The reaction O-AlEt2* + H → O-AlEt(CH2CH2)* + H2 (hydrogen abstraction by a radical; following O-H* + AlEt3 → O-AlEt2* + C2H6; the grafted Al is bonded to one O and one OH of the surface) on (101) surface of α-cristobalite SiO₂ with 4.9 Q³ silanols per nm² (computational cell spanning 1.63 nm^2) was studied in rev-vdW-DF2//r²SCAN+rVV10 (remark: not checked against measurements; no other adsorption site was searched), where its adsorption energy prior to reaction (negative values indicate binding) equals -0.03 eV.
Within r²SCAN+rVV10, the etch step (*Ge)(*Si)(*SiCl)GeCl + Cl2(g) → (*Si)(*SiCl)GeCl2 + *GeCl (Cl2 breaking the Ge-Ge back bond) on Si₀.₅Ge₀.₅(100)-(2×1):Cl (one Cl per dimer atom) (at the Ge that starts bonded to Cl at 2.16, Si at 2.40, Si at 2.47 and Ge at 2.44 Å, whose 2.44 Å bond breaks, 1.22 nm² cell) (remark: not checked against measurements; one random arrangement of the alloy) is found to have a pre-reaction adsorption energy (negative = favorable) of -0.20 eV and an E(product) − E(separated reactants) of -1.37 eV.